Calculated properties

At the r²SCAN+D3(BJ)-ATM level, Ir substituting for Se in beta-InSe (space group P63/mmc) (1 in 16) (remark: doubtful: it includes the strain energy of another functional's geometry) shows an energy of substitution of 4.2 eV.
At the HSE06 level, the Al(B) defect (site 1 of 3) in orthorhombic NbVMo2B4 (space group Amm2, orthorhombic) (1/12 substitution) shows an energy of substitution of 3.1 eV.
At the PET-OMAD-S (machine-learned potential) level, the W(Mo) defect (next to 1 Mo and 7 Ta) in rhombohedral Ta4Mo3 (space group R3m, rhombohedral) (1/12 substitution) shows an energy of substitution of 0.2 eV.
According to PBEsol, the Ag(Cu) defect in hexagonal Ba4Mg2RhCu (space group P-6m2, hexagonal) (1/4 substitution) has an energy of substitution of -0.5 eV.
At the HSE06 level, the Sc(Hf) defect (site 2 of 2) in orthorhombic Hf3Pd4Bi2Sb2 (space group Fmm2, orthorhombic) (1/9 substitution) shows an energy of substitution of -0.6 eV.
At the r2SCAN level, the S(N) defect (site 2 of 2) in orthorhombic beryllium silicon nitride (1/32 substitution) (remark: doubtful: the cell isn't fully relaxed) shows an energy of substitution of 5.5 eV.
At the r2SCAN level, Ag substituting for Mg in MgO (space group Fm-3m) (1 in 16) shows an energy of substitution of 7.2 eV.
At the LDA level, the Ga(Si) defect in alpha-iron disilicide (1/16 substitution) (remark: doubtful: it includes the strain energy of another functional's geometry) shows an energy of substitution of 0.3 eV.
According to rMS-RPBEl, the Cu(Mg) defect in tetragonal MgY2Te4 (space group I4_1/amd, tetragonal) (1/4 substitution) (remark: doubtful: it includes the strain energy of another functional's geometry) has an energy of substitution of 2.5 eV.
According to MACE-MPA-0 (machine-learned potential), the Bi(Te) defect (site 2 of 2) in monoclinic Ag2ZnSnSTe3 (space group Cm, monoclinic) (1/12 substitution) has an energy of substitution of 0.9 eV.
At the HSE06+D3(BJ) level, Bi substituting for Ti (next to 3 S and 3 Se) in Ti2Pt3S5Se5 (space group P1) (1 in 4) (remark: doubtful: it includes the strain energy of another functional's geometry) shows an energy of substitution of 4.1 eV.
According to PBEsol, the Se(Nb) defect in trigonal LN (1/8 substitution) has an energy of substitution of 8.2 eV.
At the HSE06 level, the Zn(Mo) defect (site 1 of 2) in hexagonal MoN (molybdenum mononitride) (space group P6_3/mmc, hexagonal) (1/16 substitution) (remark: doubtful: it includes the strain energy of another functional's geometry) shows an energy of substitution of 1.3 eV.
At the PBEsol level, the P(C) defect (site 2 of 2) in rhombohedral Ti5C4N (space group R-3m, rhombohedral) (1/16 substitution) shows an energy of substitution of 1.2 eV.
At the r²SCAN+rVV10 level, the Ni(Fe) defect in monoclinic Fe2TiO5 (iron(III) titanate) (space group C2/c, monoclinic) (1/8 substitution) (remark: doubtful: it includes the strain energy of another functional's geometry) shows an energy of substitution of 2.1 eV.
At the r2SCAN level, H substituting for O (next to 1 Ge and 2 Si) in GeSiO4 (space group Cmmm) (1 in 16) shows an energy of substitution of 6.7 eV.
At the PBEsol level, the Zn(Cu) defect in tetragonal TaNb4Cu4Si4 (space group I4/m, tetragonal) (1/8 substitution) shows an energy of substitution of 0.3 eV.
According to TM, the W(Sc) defect in full-Heusler ScPd2Sn (1/8 substitution) (remark: doubtful: it includes the strain energy of another functional's geometry) has an energy of substitution of 3.8 eV.
At the r²SCAN-L level, Hf substituting for Co in Co3Si (space group P63/mmc) (1 in 18) (remark: doubtful: it includes the strain energy of another functional's geometry) shows an energy of substitution of 0.1 eV.
At the SevenNet-l3i5 (machine-learned potential) level, B substituting for Si in CdSiN2 (space group I-42d) (1 in 8) shows an energy of substitution of 2.5 eV.
At the PET-OMat-S (machine-learned potential) level, the S(As) defect (site 4 of 4) in monoclinic In2GaPAs2 (space group Pm, monoclinic) (1/8 substitution) shows an energy of substitution of -0.5 eV.
At the r²SCAN+D3(BJ)-ATM level, the C(O) defect in cubic Sc3SnO (space group Pm-3m, cubic) (1/8 substitution) shows an energy of substitution of 3.5 eV.
At the PBEsol level, the Pb(Ag) defect in tetragonal AgAlSe2 (silver aluminum diselenide) (space group P-4m2, tetragonal) (1/8 substitution) shows an energy of substitution of 1.4 eV.
At the PBEsol level, the Ag(Zn) defect (site 2 of 2) in alpha-trizinc divanadate (1/6 substitution) shows an energy of substitution of 3.5 eV.
At the r²SCAN+D3(BJ)-ATM level, the Cd(Al) defect (next to 6 Pt and 6 W) in tetragonal WPtAl (space group I-4m2, tetragonal) (1/8 substitution) (remark: doubtful: it includes the strain energy of another functional's geometry) shows an energy of substitution of 1.9 eV.
At the r²SCAN+D3(BJ) level, the B(N) defect in pyrite-type GeN2 (space group Pa-3, cubic) (1/16 substitution) shows an energy of substitution of 2.0 eV.
According to r²SCAN+D3(BJ), the Au(Rh) defect (13-fold site) in tetragonal YSc2Rh3 (space group P4/mmm, tetragonal) (1/12 substitution) has an energy of substitution of 0.5 eV.
According to AM05, substitutional Hg on the Sc site (site 2 of 4) in rhombohedral Sr3Sc4O9 (space group R3, rhombohedral) (1/8 substitution) (remark: doubtful: it includes the strain energy of another functional's geometry) has an energy of substitution of 9.3 eV.
According to MACE-MPA-0 (machine-learned potential), the Ag(Zn) defect in tetragonal La3Zn2Ga (space group P4/mmm, tetragonal) (1/8 substitution) has an energy of substitution of 0.1 eV.
According to PBEsol, the Sb(Sn) defect in orthorhombic TiNbZnSn (space group Pmmm, orthorhombic) (1/8 substitution) has an energy of substitution of 0.2 eV.
According to MACE-MPA-0+D3(BJ) (machine-learned potential), the Hg(In) defect in orthorhombic InS (indium(II) sulfide) (space group Pnnm, orthorhombic) (1/16 substitution) (remark: doubtful: it relaxed to a cell whose proportions differ from the given one's by over 8%) has an energy of substitution of 0.9 eV.
At the SevenNet-0 (machine-learned potential) level, the P(Sn) defect (next to 2 Ge and 2 Sn) in triclinic SnGe3 (space group P-1, triclinic) (1/8 substitution) shows an energy of substitution of 0.0 eV.